1. β-Al₀.₂₅In₀.₂₅Ga₁.₅O₃/β-Ga₁.₇₅Al₀.₂₅O₃ heterojunction on a (−201) β-Ga₂O₃ substrate: a dielectric-dependent hybrid + spin-orbit coupling CBO (second layer relative to the first layer) 0.091 eV, calculated bandgap of the first layer 5.051 eV, calculated bandgap of the second layer 5.247 eV
2. InSb₀.₀₆₂₅As₀.₉₃₇₅/GaSb₀.₉₃₇₅As₀.₀₆₂₅ heterojunction on a (110) GaSb substrate: HSE06 + spin-orbit coupling CBO (second layer relative to the first layer) 0.781 eV, VBO (first layer relative to the second layer) -0.509 eV, calculated bandgap of the first layer 0.209 eV, calculated bandgap of the second layer 0.481 eV
3. β-Al1.5In0.25Ga0.25O3/β-Al0.5Ga1.5O3 on β-Ga2O3(001): a dielectric-dependent hybrid + spin-orbit coupling CBO (second layer relative to the first layer) -0.520 eV, calculated bandgap of the first layer 6.210 eV, calculated bandgap of the second layer 5.391 eV
4. β-AlGaO₃/β-Ga₁.₅Al₀.₅O₃ heterojunction on a (001) β-Ga₂O₃ substrate: a dielectric-dependent hybrid + spin-orbit coupling CBO (second layer relative to the first layer) -0.494 eV, calculated bandgap of the first layer 6.044 eV, calculated bandgap of the second layer 5.391 eV
5. ZnS₀.₄₃₇₅Se₀.₃₁₂₅Te₀.₂₅/ZnSe heterojunction on a (001) ZnSe substrate: HSE06 + spin-orbit coupling CBO (second layer relative to the first layer) -0.090 eV, VBO (first layer relative to the second layer) 0.238 eV, calculated bandgap of the first layer 2.176 eV, calculated bandgap of the second layer 2.323 eV
6. Si/Si0.34375Ge0.65625 on Si0.78125Ge0.21875(001): HSE06 + spin-orbit coupling CBO (second layer relative to the first layer) 0.374 eV, VBO (first layer relative to the second layer) -0.577 eV, calculated bandgap of the first layer 0.979 eV, calculated bandgap of the second layer 0.776 eV
7. β-Al1.5In0.25Ga0.25O3/β-Ga0.75Al1.25O3 heterojunction on a (010) β-Ga0.75Al1.25O3 substrate: a dielectric-dependent hybrid + spin-orbit coupling CBO (second layer relative to the first layer) 0.416 eV, calculated bandgap of the first layer 6.444 eV, calculated bandgap of the second layer 6.737 eV
8. GaAs/Ga₀.₃₁₂₅Al₀.₆₈₇₅As heterojunction on a (001) GaAs substrate: HSE06 + spin-orbit coupling CBO (second layer relative to the first layer) 0.253 eV, VBO (first layer relative to the second layer) 0.397 eV, calculated bandgap of the first layer 1.304 eV, calculated bandgap of the second layer 1.954 eV
9. PbHfO3/LaSc0.25In0.75O3 on PbHfO3(001): a dielectric-dependent hybrid + spin-orbit coupling (remark: this method failed a lab check: barrier for electrons) CBO (second layer relative to the first layer) 1.211 eV
10. SrZrO3/PbHf0.75Zr0.25O3 heterojunction on a (001) PbHf0.75Zr0.25O3 substrate: a dielectric-dependent hybrid + spin-orbit coupling (remark: this method failed a lab check: barrier for electrons) CBO (second layer relative to the first layer) -1.153 eV
11. Hg₀.₂₅Mg₀.₇₅Se₀.₈₁₂₅Te₀.₁₈₇₅/Hg₀.₁₂₅Zn₀.₈₇₅Se₀.₁₈₇₅Te₀.₈₁₂₅ heterojunction on a (001) GaSb substrate: HSE06 + spin-orbit coupling CBO (second layer relative to the first layer) 0.338 eV, VBO (first layer relative to the second layer) -0.839 eV, calculated bandgap of the first layer 1.966 eV, calculated bandgap of the second layer 1.465 eV
12. MgTe₀.₈₇₅S₀.₁₂₅/CdS₀.₁₈₇₅Se₀.₁₂₅Te₀.₆₈₇₅ heterojunction on a (001) CdTe substrate: HSE06 + spin-orbit coupling CBO (second layer relative to the first layer) -1.180 eV, VBO (first layer relative to the second layer) -0.421 eV, calculated bandgap of the first layer 2.693 eV, calculated bandgap of the second layer 1.092 eV
13. PbSnO₃/CaZrO₃ heterojunction on a (001) SrSn₀.₅Ti₀.₅O₃ substrate: a dielectric-dependent hybrid + spin-orbit coupling (remark: this method failed a lab check: barrier for electrons) CBO (second layer relative to the first layer) 2.167 eV
14. AlSb₀.₈₇₅As₀.₁₂₅/Ga₀.₄₃₇₅Al₀.₅₆₂₅Sb heterojunction on a (001) GaSb substrate: HSE06 + spin-orbit coupling CBO (second layer relative to the first layer) -0.012 eV, VBO (first layer relative to the second layer) -0.264 eV, calculated bandgap of the first layer 1.508 eV, calculated bandgap of the second layer 1.232 eV
15. GaSb/Ga0.125Al0.875Sb heterojunction on a (001) Ga0.125Al0.875Sb substrate: HSE06 + spin-orbit coupling CBO (second layer relative to the first layer) 0.533 eV, VBO (first layer relative to the second layer) 0.450 eV, calculated bandgap of the first layer 0.487 eV, calculated bandgap of the second layer 1.470 eV
16. Al0.1875Ga0.8125As0.25Sb0.75/Al0.5Ga0.5As0.8125Sb0.1875 on InP(001): HSE06 + spin-orbit coupling CBO (second layer relative to the first layer) -0.082 eV, VBO (first layer relative to the second layer) 0.537 eV, calculated bandgap of the first layer 0.905 eV, calculated bandgap of the second layer 1.360 eV
17. GaSb/Al₀.₉₃₇₅Ga₀.₀₆₂₅As₀.₁₂₅Sb₀.₈₇₅ heterojunction on a (001) GaSb substrate: HSE06 + spin-orbit coupling CBO (second layer relative to the first layer) 0.401 eV, VBO (first layer relative to the second layer) 0.487 eV, calculated bandgap of the first layer 0.589 eV, calculated bandgap of the second layer 1.478 eV
18. Zn₀.₁₂₅Mg₀.₈₇₅Se₀.₈₇₅Te₀.₁₂₅/Hg₀.₁₂₅Zn₀.₅Cd₀.₃₇₅Se heterojunction on a (001) InP substrate: HSE06 + spin-orbit coupling CBO (second layer relative to the first layer) -0.994 eV, VBO (first layer relative to the second layer) -0.415 eV, calculated bandgap of the first layer 2.897 eV, calculated bandgap of the second layer 1.488 eV
19. β-Ga₁.₅Al₀.₅O₃/β-Al₁.₅In₀.₂₅Ga₀.₂₅O₃ heterojunction on a (−201) β-Al₁.₅In₀.₂₅Ga₀.₂₅O₃ substrate: a dielectric-dependent hybrid + spin-orbit coupling CBO (second layer relative to the first layer) 0.662 eV, calculated bandgap of the first layer 5.599 eV, calculated bandgap of the second layer 6.357 eV
20. Si₀.₄₃₇₅Ge₀.₄₃₇₅Sn₀.₁₂₅/Ge heterojunction on a (001) Ge substrate: HSE06 + spin-orbit coupling CBO (second layer relative to the first layer) 0.090 eV, VBO (first layer relative to the second layer) -0.144 eV, calculated bandgap of the first layer 0.770 eV, calculated bandgap of the second layer 0.716 eV
21. MgSe/Al₀.₁₈₇₅Ga₀.₈₁₂₅As₀.₃₁₂₅Sb₀.₆₈₇₅ heterojunction on a (110) InP substrate: HSE06 + spin-orbit coupling (remark: this method failed a lab check: barrier for electrons) CBO (second layer relative to the first layer) -0.081 eV
22. Ge₀.₉₃₇₅Si₀.₀₆₂₅/Ge₀.₅₆₂₅Si₀.₄₃₇₅ heterojunction on a (110) Si₀.₂₅Ge₀.₇₅ substrate: HSE06 + spin-orbit coupling CBO (second layer relative to the first layer) -0.099 eV, VBO (first layer relative to the second layer) 0.328 eV, calculated bandgap of the first layer 0.729 eV, calculated bandgap of the second layer 0.958 eV
23. AlAs0.4375Sb0.5625/In0.3125Ga0.6875As on InP(001): HSE06 + spin-orbit coupling CBO (second layer relative to the first layer) -0.870 eV, VBO (first layer relative to the second layer) -0.021 eV, calculated bandgap of the first layer 1.480 eV, calculated bandgap of the second layer 0.589 eV
24. Ga₀.₄₃₇₅Al₀.₅₆₂₅As/AlP heterojunction on a (001) GaAs₀.₇₅P₀.₂₅ substrate: HSE06 + spin-orbit coupling CBO (second layer relative to the first layer) -0.594 eV, VBO (first layer relative to the second layer) 0.715 eV, calculated bandgap of the first layer 1.867 eV, calculated bandgap of the second layer 1.988 eV
25. Ga₀.₂₅In₀.₇₅Sb/In₀.₄₃₇₅Al₀.₄₃₇₅Ga₀.₁₂₅Sb heterojunction on a (001) In₀.₆₂₅Ga₀.₃₇₅Sb substrate: HSE06 + spin-orbit coupling CBO (second layer relative to the first layer) 0.507 eV, VBO (first layer relative to the second layer) 0.195 eV, calculated bandgap of the first layer 0.102 eV, calculated bandgap of the second layer 0.805 eV
26. In₀.₁₈₇₅Al₀.₅Ga₀.₃₁₂₅N/GaN heterojunction on a (0001) GaN substrate: HSE06 + spin-orbit coupling CBO (second layer relative to the first layer) -0.015 eV, calculated bandgap of the first layer 3.369 eV, calculated bandgap of the second layer 3.223 eV
27. PbHfO₃/La₀.₅Bi₀.₅In₀.₅Lu₀.₅O₃ heterojunction on a (001) La₀.₅Bi₀.₅In₀.₅Lu₀.₅O₃ substrate: a dielectric-dependent hybrid + spin-orbit coupling (remark: this method failed a lab check: barrier for electrons) CBO (second layer relative to the first layer) 0.778 eV
28. Ga₀.₈₇₅Al₀.₁₂₅N/AlN heterojunction on a (0001) AlN substrate: HSE06 + spin-orbit coupling CBO (second layer relative to the first layer) 1.274 eV, calculated bandgap of the first layer 3.584 eV, calculated bandgap of the second layer 5.636 eV
29. Ba₀.₅Pb₀.₅Sn₀.₇₅Ti₀.₂₅O₃/BiScO₃ heterojunction on a (001) SrSnO₃ substrate: a dielectric-dependent hybrid + spin-orbit coupling (remark: this method failed a lab check: barrier for electrons) CBO (second layer relative to the first layer) 0.018 eV
30. GaAs0.5625Sb0.4375/AlAs on GaAs(001): HSE06 + spin-orbit coupling CBO (second layer relative to the first layer) -0.089 eV, VBO (first layer relative to the second layer) 1.195 eV, calculated bandgap of the first layer 0.866 eV, calculated bandgap of the second layer 1.971 eV
31. GaSb0.4375As0.5625/Ga0.5625In0.4375As heterojunction on a (001) Ga0.5625In0.4375As substrate: HSE06 + spin-orbit coupling CBO (second layer relative to the first layer) -0.412 eV, VBO (first layer relative to the second layer) 0.358 eV, calculated bandgap of the first layer 0.765 eV, calculated bandgap of the second layer 0.710 eV
32. PbHfO₃/LaScO₃ heterojunction on a (001) BaHf₀.₇₅Ti₀.₂₅O₃ substrate: a dielectric-dependent hybrid + spin-orbit coupling (remark: this method failed a lab check: barrier for electrons) CBO (second layer relative to the first layer) 1.981 eV